PBEsol predicts that MnSiN$_2$ (Pna2$_1$) (+3.6% biaxial strain in the (001) plane, other dimensions held) has a largest local magnetic moment (spin contribution) of 3.680 Bohr magnetons and a mean biaxial stress (tension positive) of 12.90 GPa.
PBE+U gives CoHf$_2$O$_5$ (Cmcm) a largest local magnetic moment (spin contribution) of 2.730 Bohr magnetons.
LAK gives Mn2SeTe (R3m) (spins ferromagnetic) a largest local magnetic moment (spin contribution) of 4.479 Bohr magnetons.
PBE predicts that Ni$_4$ZnO$_5$ (Immm) (+3% biaxial strain in the (001) plane) has a largest local magnetic moment (spin contribution) of 1.564 Bohr magnetons and a mean biaxial stress (tension positive) of 7.359 GPa.
HSE06+D3(BJ)-ATM gives MgP$_2$TiSe$_6$ (C2) (remark: not the ground state) a largest local magnetic moment (spin contribution) of 1.319 Bohr magnetons.
PBE gives Fe$_{20}$In$_3$C$_6$ (Fm$\bar{3}$m) a largest local magnetic moment (spin contribution) of 2.310 Bohr magnetons.
PBE+U gives SrCr$_2$BiO$_6$ (R3) a largest local magnetic moment (spin contribution) of 2.810 Bohr magnetons.
LDA gives La4Al3FeO12 (Im-3m) (+1.2% biaxial strain in the (001) plane) a largest local magnetic moment (spin contribution) of 4.060 Bohr magnetons.
PBEsol gives CrF$_3$ (R$\bar{3}$c) (+2.4% biaxial strain in the (0001) plane) a largest local magnetic moment (spin contribution) of 2.375 Bohr magnetons, a total energy per atom referenced to zero strain of 2.048 meV per atom and a mean biaxial stress (tension positive) of 1.211 GPa. As measured, unstrained CrF3 (R-3c) has an ordered moment of 3 μB (for Cr, 4.2 K).
HSE06+D3(BJ)-ATM gives TiVO$_4$ (Imm2) a largest local magnetic moment (spin contribution) of 0.811 Bohr magnetons.
PBE+U gives Mg3Gd8Co (P63mc) a largest local magnetic moment (spin contribution) of 7.150 Bohr magnetons.
PBE predicts that HfMnIr$_2$B$_2$ (P$\bar{6}$2m) has a largest local magnetic moment (spin contribution) of 2.070 Bohr magnetons.